Formula; Symmetry; Method; Near-Fermi-level density of states (DOS, window half-width ≈ 0.2 eV) [states/eV per atom]
LuNiPb; P6_3mc; r2SCAN-L; 0.742
TiCo2IrSi5; P3m1; r2SCAN meta-GGA; 0.484